Within PBEsol, orthorhombic InN2Sc (Amm2) is found to have a conduction-band effective mass of 0.36 m0.
Within PBE+rVV10L, trigonal S6Sn2Zr (P-3m1) is found to have a conduction-band effective mass of 0.61 m0.
Within vdW-DF, tetragonal Ba2HfO6Zr (P4/mmm) (under 6 GPa) is found to have a conduction-band effective mass of 0.49 m0.
Within PW91, In3AlP2As2 (Cm) is found to have a conduction-band effective mass of 0.05 m0.
Within GLLB-SC, monoclinic LiO2Y (-2.4% equibiaxial strain in (001)) is found to have a conduction-band effective mass of 0.54 m0.
Within PBE, α-O3Rh2 (+1% equibiaxial strain in (0001)) is found to have a conduction-band effective mass of 2.32 m0.
Within PBE, trigonal AlN3ScY (P3m1) is found to have a conduction-band effective mass of 0.28 m0.
Within PBEsol, trigonal CaHgOSe (P3m1) (remark: doubtful: the gap is so narrow that the bands may be inverted) is found to have a conduction-band effective mass of 0.07 m0.
hexagonal MgTe4Y2 (P-6m2) was studied in revPBE, where its conduction-band effective mass equals 1.06 m0.
tetragonal LaLiO7Sb2 (I-4m2) (-1.5% equibiaxial strain in (001)) was studied in LDA, where its conduction-band effective mass equals 0.25 m0.
monoclinic Cd8SSe7 (Pm) (applied [100]–[010] shear of +4.5%) was studied in LDA, where its conduction-band effective mass equals 0.05 m0.
Within r2SCAN, cubic Ba2O6TiZr (Fm-3m) (ε_[001] = +3%, uniaxial) is found to have a conduction-band effective mass of 0.63 m0.